| compound | system | theory | remark | result |
|---|---|---|---|---|
| reaction H3PO4 + Si(OH)3(OGe(OH)3) → P(O)(OH)2(OGe(OH)3) + Si(OH)4 in water | 1 mol dm⁻³ in pure water, undissociated forms, no explicit solvent | DLPNO-CCSD(T)/CBS//B3LYP-D4 plus ωB97M-V/SMD solvation | checked against only a few measurements | Gibbs energy of reaction at 25 °C 2.0 kJ/mol |
| the gas-phase oxidative addition Ru(PhEt) + H2O → RuH(PhEt)(OH) | PhEt: ethylbenzene | PW6B95-D3(BJ)//ωB97X-D3(BJ) (ωB97X-V for some structures) | the same calculation in ωB97M-V missed its lab check on activation energies | activation enthalpy at 298 K (from separated reactants, singlet path) 23.7 kJ/mol |